{"compound": "TiVSi4", "space_group": "P21/m", "method": "r²SCAN", "formation energy [eV per atom]": -0.4}
{"compound": "CsCl-type rubidium bromide", "space_group": "Pm-3m", "system": "(110) surface plane, film thickness 8.6 Å", "method": "HSE06", "theoretical smallest direct gap [eV]": 4.647, "experiment": "bulk RbBr (rocksalt, Fm-3m): band gap = 7.4 eV"}
{"compound": "wurtzite AlN", "space_group": "P63mc", "system": "(11-20) surface, 4.7 Å film", "method": "HSE06@PBE", "electron affinity [eV]": 3.0, "experiment": "AlN (wurtzite, P63mc): electron affinity = 1.9 eV (298 K)"}
{"compound": "trigonal dititanium carbide", "space_group": "R-3m", "system": "(11-20) surface plane, film thickness 7.6 Å", "method": "PBEsol", "work function [eV]": 3.2}
{"compound": "Li4Au2GaAs", "space_group": "Cm", "method": "PBEsol", "lattice constant a [Å]": 7.526, "lattice constant b [Å]": 4.342, "lattice constant c [Å]": 7.646, "density [g/cm³]": 7.972, "mean distance to the nearest neighbour [Å]": 2.626, "mean distance from As to its 14 nearest neighbours [Å]": 2.859}
{"compound": "In2GaBAl4N8", "space_group": "Cm", "method": "PBEsol", "density [g/cm³]": 4.963, "mean distance to the nearest neighbour [Å]": 1.826, "lattice constant a [Å]": 10.24, "lattice constant b [Å]": 6.299, "lattice constant c [Å]": 7.495, "β of the conventional cell [°]": 132.8}
{"compound": "TiIn3O6", "space_group": "R3", "method": "PBE", "theoretical band gap [eV]": 0.0}
{"compound": "Bi2Sb2S3Te3", "system": "Cl dopant on a S site (next to 3 Sb) in a sheet, site fraction 1/6", "method": "PBE+D4", "remark": "doubtful", "work function [eV]": 4.4}